Calculated properties

| Formula | Case | Method | Remark | Mean Ti polar displacement along the a axis [Å] | avg. Ti polar shift ∥ b [Å] | Average c-axis polar displacement of titanium atoms [Å] |
|---|---|---|---|---|---|---|
| perovskite BaTiO3 with 2 interstitial H and 1 Ba vacancy in 8 formula units | lowest arrangement found, stress-free, space group P1, pseudocubic axes a ≤ b ≤ c | DFT-PBEsol | not checked against measurements; includes local shifts around the defects | 0.029 | 0.112 | 0.122 |
| rutile polymorph of TiO2 | (110) film strained 50% of the way to the lattice of RhO2, space group Cmm2, the ideal rutile cell's axes a ≤ b | DFT-PBEsol | not checked against measurements; functionals disagree on how polar it is; undoped rutile TiO2 comes out much too soft | 0.000 | 0.000 | 0.096 |